First-principles data

CeOI2 [R3m]; SevenNet-l3i5+D3(BJ) (machine-learned potential); B_0: 37 GPa